First-principles data

monoclinic FeNi8B2 (space group C2/m) by r2SCAN => mean Bader atomic volume of iron 10.4 Å^3, mean Bader atomic volume of nickel 10.5 Å^3, mean Bader atomic volume of boron 7.1 Å^3